Calculated properties

Compound	Symmetry	Case	Method	Lattice constant a [Å]	Lattice constant c [Å]	Mean distance from the doped site to its 6 nearest neighbours [Å]	Change in volume per atom [%]
rhombohedral Ti₇NbN₈	R3̄m	point defect H_{N} (site 2 of 4), 4.17% H	r²SCAN	3.004	59.02	2.111	-0.296